Computed values

## VRh2Pd in P4/mmm
r²SCAN results
remark: doubtful: the average over energy may be far from the value at the Fermi level itself, and can even change the other way
density of states within about 0.2 eV of the Fermi level: 0.902 states/eV per atom